A (100)-oriented surface of intermetallic Ta2Ru4ZnSn [P4/mmm] was studied in r²SCAN, where its surface energy per unit area equals 2.48 J/m2. Within r²SCAN, a (11-26)-oriented surface of zirconium nitride (Zr3N2) [R-3c] is found to have a surface energy per unit area of 2.18 J/m2. A (11-20)-oriented surface of zinc gallium aluminum oxide (Zn4Ga5Al3O16) [R3m] was studied in r²SCAN, where its surface energy per unit area equals 1.99 J/m2. Within r²SCAN, a (100)-oriented surface of O6 Pb1 Ta1 Tl1 Zr1 [Pmn21] is found to have a surface energy per unit area of 0.88 J/m2. Within LDA, the (11-22) surface of U2Mo [P6/mmm] is found to have a surface energy per unit area of 2.58 J/m2. Within r²SCAN, a (111)-oriented surface of magnesium cobalt boride (MgCoB4) [Pbam] (spin-unpolarized) is found to have a surface energy per unit area of 2.34 J/m2. Within PBEsol, a (110)-oriented surface of intermetallic Sc2Ti2MoIn [P4/mmm] is found to have a surface energy per unit area of 1.56 J/m2. Within r²SCAN, a (211)-oriented surface of intermetallic Co7Pt [Fm-3m] is found to have a surface energy per unit area of 2.41 J/m2. A (110)-oriented surface of sodium iron sulfide (NaFeS2) [Pna21] was studied in r²SCAN, where its surface energy per unit area equals 0.50 J/m2. A (210)-oriented surface of tungsten ruthenium phosphide (WRuP) [Pnma] was studied in r²SCAN, where its surface energy per unit area equals 2.00 J/m2. Within r²SCAN, a (110)-oriented surface of intermetallic Sc2TcNi [P4/mmm] is found to have a surface energy per unit area of 1.84 J/m2. Within r²SCAN, a (001)-oriented surface of Ag2 Cd1 Ge1 S4 [P-42m] is found to have a surface energy per unit area of 0.28 J/m2. Within r²SCAN+rVV10, a (211)-oriented surface of zinc-blende BP (remark: may be polar) is found to have a surface energy per unit area of 2.67 J/m2. The (106) surface of Li3In2GaTe6 [I-42d] was studied in r²SCAN, where its surface energy per unit area equals 0.35 J/m2. Within r²SCAN, a (210)-oriented surface of intermetallic LaMg3 [Fm-3m] is found to have a surface energy per unit area of 0.96 J/m2. A (130)-oriented surface of yttrium indium nitride (YIn11N12) [Cm] was studied in r²SCAN+rVV10, where its surface energy per unit area equals 1.61 J/m2. Within PBEsol, a (110)-oriented surface of holmium antimonide (Ho4Sb3) [I4/mmm] is found to have a surface energy per unit area of 0.82 J/m2. Within r²SCAN, a (-112)-oriented surface of Bi1 Ca4 La1 O12 Ta2 [P1] is found to have a surface energy per unit area of 1.21 J/m2. The (102) surface of VMn2Co3Ge2P [Amm2] was studied in r²SCAN, where its surface energy per unit area equals 1.56 J/m2. Within r²SCAN, a (10-14)-oriented surface of magnesium zirconium tantalum oxide (Mg2ZrTa2O9) [R-3c] is found to have a surface energy per unit area of 1.05 J/m2. Within r²SCAN+rVV10, a (11-23)-oriented surface of F3 N1 [R3c] is found to have a surface energy per unit area of 0.07 J/m2. Within r²SCAN, a (0001)-oriented surface of Ge1 O16 Si7 [P3121] (remark: perhaps lowered by a distortion) is found to have a surface energy per unit area of 2.40 J/m2. Within r²SCAN+U, a (01-1)-oriented surface of triclinic FeVO4 is found to have a surface energy per unit area of 0.48 J/m2. Within r²SCAN+rVV10, a (0001)-oriented surface of I2 Sc4 Te3 [P-3m1] is found to have a surface energy per unit area of 0.12 J/m2.